Simulation summary

At the PET-OMat-S (machine-learned potential) level, AgLi3H4Se2S2 (space group P1, No. 1) ((1,1) superlattice) shows a bulk modulus of 21 GPa.
At the SevenNet-l3i5 (machine-learned potential) level, SmLiTe2 (space group R-3m, No. 166) shows a bulk modulus of 33 GPa.
At the PET-OMat-S (machine-learned potential) level, ZnRhIrTi (space group F-43m, No. 216) shows a bulk modulus of 208 GPa.
According to MACE-MPA-0 (machine-learned potential), Eu2RbKO4 (space group P2/m, No. 10) ((1,1) superlattice) has a bulk modulus of 66 GPa.
According to MACE-MPA-0 (machine-learned potential), Ni2Pt2CoFe (space group P-6m2, No. 187) ((1,1) superlattice) has a bulk modulus of 206 GPa.
According to PET-OMat-S (machine-learned potential), NiPtSi (space group P4/nmm) has a bulk modulus of 209 GPa.
At the LDA level, AlNiCoTa (space group F-43m, No. 216) ((1,1) superlattice) shows a bulk modulus of 232 GPa.
According to PET-OMat-S (machine-learned potential), ScInTe2 (space group P-6m2) (2 + 2 superlattice) has a bulk modulus of 14 GPa.
At the PBEsol level, V4C2SnGe (space group P-6m2, No. 187) ((1,1) superlattice) shows a bulk modulus of 185 GPa.
At the SevenNet-l3i5 (machine-learned potential) level, AgCa2O3 (space group C2/m, No. 12) shows a bulk modulus of 84 GPa.
According to SevenNet-l3i5 (machine-learned potential), WMoBa2O8 (space group I-4, No. 82) ((1,1) superlattice) has a bulk modulus of 54 GPa.
At the SevenNet-l3i5 (machine-learned potential) level, MoPt2 (space group I4/mmm) (remark: doubtful: it relaxed to a cell whose proportions differ from the given one's by over 8%) shows a bulk modulus of 242 GPa.
At the SevenNet-l3i5 (machine-learned potential) level, Sn3InAlSr2 (space group Cm, No. 8) ((1,1) superlattice) shows a bulk modulus of 25 GPa.
According to PET-OMAD-S (machine-learned potential), ZnTiHfN (space group P2/c, No. 13) ((2,2) superlattice) has a bulk modulus of 140 GPa.
At the HSE06 level, ZnMgS2 (space group P3m1, No. 156) ((2,2) superlattice) shows a bulk modulus of 66 GPa.
At the PET-OMat-S (machine-learned potential) level, RuFeSi4 (space group Pmma, No. 51) ((2,2) superlattice) shows a bulk modulus of 170 GPa.